Calculated properties

Q: What does HSE06 give for LuCuAsI [P3m1] (on the lattice of LuCuPI)?
A: The calculated Eg is 1.90 eV.

Task: estimate the PET-MAD-S 1.6 (machine-learned potential) result for lead selenide (PbSe) [F4̄3m] (remark: doubtful: it includes the strain energy of another functional's geometry).
Answer: formation energy from the elements -0.44 eV atom⁻¹
Experiment gives PbSe (Fm-3m) a formation enthalpy of -102.9 kJ/mol (298 K).

Q: What does r2SCAN give for TiSi3O8 [C2/m]?
A: The V/N is 8.4 Å³/atom.

Q: What does MACE-MPA-0 (machine-learned potential) give for lithium bismuth oxide (LiBiO₃) [C2/c]?
A: The V/N is 14.1 Å³/atom.

Task: estimate the PBEsol result for GeSiO4 [C2] (+1.5% uniaxial strain along [001]).
Answer: me* 0.61 m_0

Q: What does HSEsol give for strontium copper tin selenide (SrCu₂SnSe₄) [Ama2]?
A: The calculated Eg is 1.24 eV.

Q: What does PBEsol give for lanthanum manganese iron silicide (La₄Mn₃FeSi₄) [Pmm2]?
A: The lattice constant a is 4.034 Å, the unit-cell edge length b is 8.026 Å, the lattice parameter c is 7.296 Å, the volumetric mass density is 6.247 g/cc, the mean NN distance is 2.575 Å and the distance from lanthanum to the closest atom in its first coordination shell is 3.005 Å.

Q: What does PBEsol give for Th2Zn17-type Co₁₇Th₂ (-3% [112̄0] uniaxial strain)?
A: The DOS within ~0.4 eV of EF is 1.226 states/eV per atom, the spin polarization P close to the Fermi level is -57.80 %, the maximum atom-resolved spin moment is 1.607 μB, the E_strained − E_unstrained is 7.552 meV atom⁻¹ and the applied uniaxial stress (σ > 0 for tension) is -6.236 GPa.